DFT results

the study of a defect (r2SCAN+rVV10, against HSE06's band edges) gives the V_Te defect in Li₂SrSnTe₄ [No. 121] a defect's formation energy in mid-gap, under the growth that favours it of 1.28 eV.
r2SCANh predicts that Zn16ZrTi7O32 [C2] has a net moment of 0.0 μB/atom.
HSE06 gives La₅C₂I₉ [No. 2] a theoretical least direct gap of 2.00 eV and a theoretical band gap with spin-orbit coupling of 1.99 eV.
r²SCAN gives Sc₂SiS [No. 63] a net moment of 0.0 μB/atom.